{"compound": "Bi2SbAsS3Te3", "system": "two-dimensional structure", "method": "HSE06", "remark": "doubtful: it includes the strain energy of another functional's geometry", "E_mix (reference: Bi2Sb2S3Te3 and Bi2As2S3Te3 sheets of the same type) [meV atom⁻¹]": 1.783}
{"compound": "Ta3PtS8", "system": "two-dimensional structure", "method": "WC", "E_vac − EF [eV]": 5.16}
{"compound": "Ga2InN3", "space_group": "P-3m1, No. 164", "system": "(10-10)-oriented surface, 5.3 Å slab", "method": "PET-MAD-S 1.6 (machine-learned potential)", "surface formation energy [J m-2]": 2.06}
{"compound": "rock-salt InN", "system": "(001)-oriented surface, 7.0 Å slab", "measured": "bulk InN (wurtzite, P63mc): band gap = 0.69 eV (298 K)", "method": "revPBE", "calculated band gap [eV]": 0.00}
{"compound": "BiTeCl", "space_group": "P6_3mc, No. 186", "system": "neutral V_Te defect, +1.6% biaxial strain in the (0001) plane of the ordered structure, 24-atom supercell", "method": "HSE06", "calculated gap between the highest occupied and lowest unoccupied levels [eV]": 1.146}
{"compound": "orthorhombic ZnSiN2", "space_group": "Pna2_1, No. 33", "system": "(100)-oriented surface, 5.2 Å slab", "method": "PBEsol", "ionization energy [eV]": 5.61}
{"compound": "BiSbS3", "space_group": "Cm", "method": "r2SCAN+D3(BJ)", "ρ [g/cm3]": 5.533, "mean nearest-neighbor separation [Å]": 2.538, "unit-cell parameter a [Å]": 14.44, "b-axis length [Å]": 3.848, "c lattice constant [Å]": 9.265, "conventional unit-cell parameter β [degrees]": 95.29}
{"compound": "Li3Mg", "space_group": "Fm-3m, No. 225", "method": "PBEsol", "average volume per atom [Å³ per atom]": 20.1}
{"compound": "BeZn2S2Se", "space_group": "Imm2", "system": "(010) surface, 11.1 Å film", "method": "revPBE+D3(BJ)", "remark": "doubtful: it includes the strain energy of another functional's geometry", "surface formation energy [J m-2]": 0.82}
{"compound": "SiGeO4", "space_group": "P2_1, No. 4", "system": "(100)-oriented surface, 13.0 Å slab", "method": "PBE", "remark": "doubtful: it includes the strain energy of another functional's geometry", "surface formation energy [J m-2]": 1.34}
{"compound": "InGa2AlO6", "space_group": "Cm", "system": "neutral O vacancy (next to 1 Al and 2 Ga), 30-atom cell", "method": "PBEsol", "calculated largest energy gap near the Fermi level [eV]": 1.712, "calculated gap between the highest occupied and lowest unoccupied levels [eV]": 1.712}
{"compound": "Co2Cu3", "space_group": "Immm, No. 71", "method": "MACE-MPA-0 (machine-learned potential)", "average volume per atom [Å³ per atom]": 11.5}